First-principles data

monoclinic ordered Cs0.5Li0.5AsO3 [C2, No. 5] by r2SCAN -> calculated E_gap 4.06 eV
Ba2InO2N [Cmc21] by r2SCAN -> calculated E_gap 2.16 eV
tetragonal ordered Rb0.5Na0.5N3 [I4/mcm, No. 140] by r2SCAN -> calculated E_gap 4.42 eV
K4MgZnSn2 [C2/m], start: r²SCAN by GW (G0W0@r²SCAN) -> calculated E_gap 0.81 eV